Simulation summary

Calculations on Si2H6* → SiH3SiH2* + H* on Br-precovered, Si-terminated Mo3Si(110) (7.4 Br/nm²) (1.35 nm² cell) with rev-vdW-DF2 (remark: not checked against measurements; the layer rearranges into a higher form than its reference, and a lower one may exist; an adsorbed state may be short-lived) yield a reaction energy relative to isolated adsorbed species, without coadsorbate interactions of 0.18 eV.
With HSE06 hybrid DFT, we obtain for near-interface N_O in an a-HfO2/a-In3GaZn2O8 stack (6.4 Å into the amorphous In3GaZn2O8 from interface 1) (remark: one site in one model; shallow levels aren't counted; includes a wider rearrangement of the stack; a more oxidized form may be more stable; its depth differs with its charge) a stable charge state at the VBM of amorphous In3GaZn2O8 of 5 e.
Calculations on an O atom (neighbours Zn at 2.06 Å (which has 4 O), Zn at 2.13 Å (5 O), In at 2.14 Å (5 O), In at 2.16 Å (6 O)) in amorphous 2:1:3 indium-gallium-zinc oxide (defect-free, quenched sample 4, 1 eV broadening, energy scale calibrated to ZnO's measured peak) with r2SCAN with a full core hole (remark: such values missed their lab check; a learned potential made the glass) yield a rising-edge energy at 0.25 Mb in the O K-edge absorption spectrum of 531.10 eV, a centroid energy of the O K-edge absorption spectrum between 528 and 548 eV of 538.41 eV, a X-ray absorption peak energy E_p (O K edge, 1st of 3 peaks) of 532.6 eV, an energy position of oxygen K-edge XANES peak 2 of 3 of 540.2 eV and a hν at O K-edge XAS peak 3 of 3 of 543.2 eV.
Calculations on a C atom (in C12H9Co2O6; bonded to O and Co, and to 3 Ru of the surface; one of 2 alike) of reacted dicobalt hexacarbonyl tert-butylacetylene (split into C12H9Co2O6 (on O and Ru) and H (on Ru)) on Ru(0001) with a quarter monolayer of atomic oxygen adsorbed at hcp hollows in a (2×2) arrangement (coverage 0.57 per nm²) with PBEsol ΔSCF on r2SCAN+rVV10 geometries (remark: its lab check passed, but had no case like this; other products may be lower) yield a C 1s core-level binding energy relative to E_F (calibrated against one experimental peak) of 285.52 eV.
Calculations on the gas-phase silylation Ni(dmap)2 + SiH2Cl2 → Ni(SiHCl2)(dmap) + Hdmap (Hdmap: 1-dimethylamino-2-propanol, dmap: 1-dimethylamino-2-propoxide) with PW6B95-D3(BJ)//ωB97X-D3(BJ) (remark: not checked against measurements) yield a TS enthalpy at 298 K vs. separated reactants (triplet path, step 2 of 2) of 43.8 kJ/mol.
Calculations on interstitial H in a non-crystalline In-Ga-Zn mixed oxide (In:Ga:Zn = 2:1:2 by moles of metal) with HSE06 (relaxed in HSE06) (remark: a learned potential made the glass; not checked against measurements) yield a site-to-site standard deviation of the minimum single-hop proton migration barrier to another O, q = +1 of 0.24 eV.
Calculations on polar orthorhombic (Pca21) Hf0.5Zr0.5O2 with Zn on 6.25% of the cation sites and W on 6.25% of the cation sites (stress-free, one quasi-random Hf14Zr14Zn2W2O64 cell) with DFT (PBEsol) (remark: not checked against measurements) yield a theoretical band gap E_g (counting any defect levels) of 2.51 eV.
With DFT (PBEsol), we obtain for randomly placed interstitial B atoms in Al3Sc (space group Pm-3m) (5.8 per 100 lattice sites) a r.m.s. atomic displacement √⟨u²⟩ relative to the lattice sites of 0.09 angstrom, a maximum principal strain of any cell against the equal-volume ideal crystal, uncertainty up to 2 percentage points of 0.4 %, a mean coordination number (CN) of an interstitial with Al atoms of 4 and a mean coordination number (CN) of an interstitial with Sc atoms of 2.
Calculations on an O interstitial defect (O_i) in VC (vanadium carbide) (space group Fm-3m) (most stable site, O takes a site of C and pushes that atom out, O next to 6 V and 1 C, host C displaced off the lattice sites) with r2SCAN meta-GGA (remark: run without spin, though r2SCAN would give the crystal moments) yield a partial charge on oxygen from Bader analysis of -1.30 e and an O Bader volume of 9.8 Å^3.
With r2SCAN meta-GGA, we obtain for O-deficient site (V_O) with added F close to the a-Al2O3/a-SiO2 interface (5.2 Å into the amorphous Al2O3 from interface 1) (remark: one site in one model; not checked against measurements) a binding energy of F relative to a free F atom (positive if bound), charge state 0 before and after binding of 6.16 eV, a binding energy of F relative to a free F atom (positive if bound), charge state -1 before and after binding of 6.85 eV and a dissociation energy for release of a free F atom, E_F = E_CBM of a-Al2O3 of 6.52 eV.
Calculations on Al on Ga's site next to In on Ga's site in β-Ga2O3 (space group C2/m) (charge 0, on the Ga site with 6 O at 1.94 to 2.07 Å) with r2SCAN meta-GGA (remark: such values missed their lab check) yield an initial-state O 1s core-level shift ΔE_B with respect to the perfect crystal for the atom at 3.2 Å from the defect centre of -0.19 eV, an initial-state O 1s core-level shift ΔE_B with respect to the perfect crystal for the atom at 3.3 Å from the defect centre of -0.09 eV, an average change in oxygen 1s binding energy from its perfect-crystal value for 2 atoms 3.5 Å from the defect center (initial-state approximation) of -0.06 eV and an initial-state O 1s core-level shift ΔE_B with respect to the perfect crystal for the atom at 3.7 Å from the defect centre of 0.14 eV.
With r2SCAN meta-GGA, we obtain for F substituting for O neighboring F substituting for O (FO–FO) in θ-alumina (space group C2/m) (in its lowest form at each charge) (remark: the pair may not be bound; not checked against measurements) a lowest eigenvalue of the elastic dipole tensor in charge state +2, with the Fermi level at the VBM (positive for lattice expansion) of 0.7 eV, an intermediate principal value of the elastic dipole tensor (positive = expansive) for charge state +2, Fermi level at the VBM of 5.8 eV and a largest elastic dipole eigenvalue at charge +2, Fermi energy at the valence-band maximum (positive if the lattice expands) of 7.5 eV.
Calculations on Re substituting for W neighboring Cl substituting for Se (ReW–ClSe) in 2H-tungsten diselenide (space group P63/mmc) (2H polytype, at the measured lattice, charge 0, atom: Re with 5 Se at 2.44 to 2.51 Å and 1 Cl at 3.15 Å, part of the defect) with r2SCAN ΔSCF (remark: such values missed their lab check, which had only other elements; the frozen core may make Re's shifts too large) yield a Re 4f XPS chemical shift vs. Re on the W site (q = +1) of -1.38 eV, a Re 4f initial-state CLS vs. Re_W (q = +1) of -1.38 eV and a final-state component of the Re 4f CLS (vs. Re_W with q = +1) of 0.00 eV.
Calculations on a Zn atom (bonded to 4 O; 2.95 Å from the defect) at an O vacancy (charge +2; the missing O was bonded to 1 Ga and 2 Zn; nearest metals Zn at 2.1 Å, Zn at 2.1 Å, Ga at 2.5 Å, Zn at 2.9 Å and Zn at 3.3 Å) in amorphous Ga-Zn oxide (Ga:Zn = 1:2) with r2SCAN meta-GGA (remark: such values missed their lab check; a learned potential made the glass; includes a lasting rearrangement of the glass) yield a ⁶⁷Zn C_Q of 20.6 MHz and an electric field gradient asymmetry parameter of 0.51.
With HSE06 hybrid DFT, we obtain for Si on Al's site next to a vacancy of N in wurtzite AlN (space group P63mc) (charge -3, spin 1/2, about Cs symmetry, nucleus: N with 4 Al at 1.80 to 2.17 Å, 2.97 Å from the atom with the most spin) a ¹⁴N isotropic hyperfine coupling constant of 6.96 MHz, a ¹⁴N anisotropic hyperfine constant b (A∥ = a + 2b) of 1.42 MHz, a C_Q(¹⁴N) of -0.43 MHz, an asymmetry parameter η of 0.01, a ∫(ρ↑ − ρ↓) dV over the atom's Voronoi cell of 0.029 electrons and a net s-electron spin within the atom's projector augmented-wave sphere of 0.003 electrons.
Calculations on the gas-phase protolysis MoClF3 + HF → MoF4 + HCl with transition-state theory with Eckart tunneling on PBE0-D3(BJ)//ωB97X-D3(BJ) (remark: the same calculation in ωB97M-V missed its lab check on rates) yield a log10 of the bimolecular rate constant in cm³/(molecule·s) at 100 °C (high-pressure limit) of -18.5, a log10 of the bimolecular rate constant in cm³/(molecule·s) at 200 °C (high-pressure limit) of -17.3, a log10 of the bimolecular rate constant in cm³/(molecule·s) at 300 °C (high-pressure limit) of -16.6 and a log10 of the bimolecular rate constant in cm³/(molecule·s) at 400 °C (high-pressure limit) of -16.0.